{"formula": "a-InGaZnO4", "case": "O atom (bonded to 1 In, 1 Ga and 1 Zn; 3.56 Å from the defect) at interstitial H (charge +1; as a hydroxyl; nearest metals Zn at 2.5 Å, Zn at 2.5 Å, In at 2.6 Å, In at 2.8 Å and In at 3.1 Å)", "xc": "HSE06 on r2SCAN geometries", "remark": "such values missed their lab check; a learned potential made the glass; includes a lasting rearrangement of the glass", "C_Q(¹⁷O) [MHz]": 5.17}